First-principles data

r2SCAN-L run on TlP (space group I4/m), at 1 GPa finished: mean atomic volume = 26.6 Å3/atom
optPBE-vdW run on HfZr₂Rh₆Ga₃ (space group #71), under 7.5 GPa pressure finished: mean atomic volume = 15.3 Å3/atom
SCAN run on Ge₃Al₅ (space group #65) finished: mean atomic volume = 16.9 Å3/atom
PBEsol run on Hf₄CN₃ (space group #65) finished: mean atomic volume = 11.6 Å3/atom